Calculations on NbMoS3 (P21/m, monoclinic) with PBE yield a formation energy of -0.9 eV per atom.
With PET-MAD-S 1.6 (machine-learned potential), we obtain for MgInAl2Si2 (Pmn21, orthorhombic) a formation energy of 0.1 eV per atom.
Calculations on CaCd3 (Pm-3m) with PBEsol yield a formation energy of -0.2 eV per atom. Experiment gives CaCd3 (phase not stated) a formation enthalpy of -126 kJ/mol.
Calculations on InBPAs (P3m1, trigonal) with vdW-DF-C09 (remark: doubtful: it includes the strain energy of another functional's geometry) yield a formation energy of 0.2 eV per atom.
With r²SCAN, we obtain for PbGeSi (Cm) a formation energy of 0.2 eV per atom.
Calculations on TiSn2S6 (C2/m, monoclinic) with r²SCAN (remark: doubtful: it includes the strain energy of another functional's geometry) yield a formation energy of -0.8 eV per atom.
Calculations on MgCdSi2As4 (I-4) with AM05 (remark: doubtful: it includes the strain energy of another functional's geometry) yield a formation energy of -0.2 eV per atom.
With SevenNet-0 (machine-learned potential), we obtain for CuSO4 (Cmcm) a formation energy of -1.1 eV per atom. In the lab, CuSO4 (orthorhombic, Pnma) shows a formation enthalpy of -771.4 kJ/mol.